{"formula": "monoclinic Ti3 W1", "sg": "P2/m, No. 10", "xc": "PBEsol", "mean distance from the Ti site to its 8 nearest neighbours [Å]": 2.778}
{"formula": "monoclinic Ca1 P4 Pd4 Ti1", "sg": "C2/m, No. 12", "xc": "r2SCAN", "mean distance from the Ti site to its 8 nearest neighbours [Å]": 2.782}
{"formula": "monoclinic Mo5 Ti3", "sg": "C2/m, No. 12", "xc": "PBEsol", "mean distance from the Ti site to its 8 nearest neighbours [Å]": 2.717}
{"formula": "TiSn3Se8", "sg": "Cmmm", "case": "at 1 GPa", "xc": "PBEsol", "remark": "doubtful: the cells may differ in a second way, such as a distortion that only some of them made, so their differences needn't come from the stated change", "mean distance from the Ti site to its 8 nearest neighbours [Å]": 2.593}
{"formula": "monoclinic Ba2 O12 Sc4 Ti1 Zr1", "sg": "Pm, No. 6", "xc": "PBEsol", "mean distance from the Ti site to its 8 nearest neighbours [Å]": 2.301}